Computed values

amorphous InGaO_x (In/Ga = 1/1), O atom (bonded to 2 In and 1 Ga at 1.84 to 2.24 Å), melt-quench model no. 6, without defects | LAK on r2SCAN geometries (remark: such values missed their lab check; a learned potential made the glass) | C_Q(¹⁷O) 4.26 MHz